Calculated properties

Crystal  Space group  Method  Result
BiP2O7  P21  r²SCAN  mean Bader basin volume (Bi) 15.6 Å³; mean Bader basin volume (P) 2.9 Å³; mean Bader basin volume (O) 17.1 Å³
monoclinic NbIn  P2_1/m  r²SCAN  mean Bader basin volume (Nb) 18.4 Å³; mean Bader basin volume (In) 20.9 Å³
cubic Li6CrH8  Fm-3m  r²SCAN  mean Bader basin volume (Li) 3.5 Å³; mean Bader basin volume (Cr) 11.8 Å³; mean Bader basin volume (H) 12.4 Å³
La2MnNi3As4  P-4m2  r²SCAN  mean Bader basin volume (La) 20.7 Å³; mean Bader basin volume (Mn) 12.9 Å³; mean Bader basin volume (Ni) 13.6 Å³; mean Bader basin volume (As) 20.5 Å³